{"formula": "TlHfS2Cl (100)", "sg": "P21/m, #11", "case": "16.0 Å thin film", "xc": "DFT (LDA)", "remark": "doubtful: it includes the strain energy of another functional's geometry", "E_surf [J m-2]": 0.21}
{"formula": "SrAu2Al2 (100)", "sg": "P4/nmm, #129", "case": "6.7 Å thin film", "xc": "DFT-HSE06", "remark": "doubtful: it includes the strain energy of another functional's geometry", "E_surf [J m-2]": 0.93}
{"formula": "Sc2AgGa", "sg": "P4/mmm", "case": "(110) surface, 11.7 Å film", "xc": "DFT-r2SCAN", "E_surf [J m-2]": 1.28}
{"formula": "Ag5Te2Se (110)", "sg": "C2/c, #15", "case": "8.7 Å thin film", "xc": "HSE03", "remark": "doubtful: it includes the strain energy of another functional's geometry", "E_surf [J m-2]": 0.08}
{"formula": "Sc2PdCu2 (100)", "sg": "P4/mbm, #127", "case": "13.7 Å thin film", "xc": "r2SCAN+rVV10", "E_surf [J m-2]": 1.62}
{"formula": "MgHg4Te5 (010)", "sg": "R3m, #160", "case": "4.6 Å thin film", "xc": "SevenNet-l3i5 (machine-learned potential)", "E_surf [J m-2]": 0.09}
{"formula": "K3BP2 (110)", "sg": "C2/c, #15", "case": "6.2 Å thin film", "xc": "DFT (LDA)", "remark": "doubtful: it includes the strain energy of another functional's geometry", "E_surf [J m-2]": 0.31}
{"formula": "HfPdZn4 (101)", "sg": "P4/mmm, #123", "case": "11.5 Å thin film", "xc": "HISS", "remark": "doubtful: it includes the strain energy of another functional's geometry", "E_surf [J m-2]": 1.58}
{"formula": "SrY2F8 (001)", "sg": "C2, #5", "case": "5.1 Å thin film", "xc": "DFT-PBEsol", "E_surf [J m-2]": 0.48}
{"formula": "PdAu3In2 (100)", "sg": "C2/m, #12", "case": "11.9 Å thin film", "xc": "DFT-PBEsol", "E_surf [J m-2]": 1.12}
{"formula": "V4ZnAlC2 (11-20)", "sg": "P-6m2, #187", "case": "4.3 Å thin film", "xc": "DFT-r2SCAN", "E_surf [J m-2]": 2.70}
{"formula": "YInSe2 (11-20)", "sg": "R3m, #160", "case": "8.1 Å thin film", "xc": "DFT-HSE06", "E_surf [J m-2]": 0.49}
{"formula": "VPd11 (010)", "sg": "Cmmm, #65", "case": "11.6 Å thin film", "xc": "DFT-PBEsol", "E_surf [J m-2]": 1.87}
{"formula": "MgRuCoSi", "sg": "F-43m", "case": "(110) surface, 6.2 Å film", "xc": "r2SCAN+rVV10", "remark": "doubtful: it includes the strain energy of another functional's geometry", "E_surf [J m-2]": 2.14}
{"formula": "TaNbCrRu", "sg": "P4mm", "case": "(110) surface, 8.7 Å film", "xc": "DFT-r2SCAN", "remark": "doubtful: the cells may be in different spin or electronic states, so their differences needn't come from the stated change", "E_surf [J m-2]": 2.95}
{"formula": "ZrNbCAs (11-20)", "sg": "P-3m1, #164", "case": "8.4 Å thin film", "xc": "PET-OMat-S (machine-learned potential)", "E_surf [J m-2]": 2.00}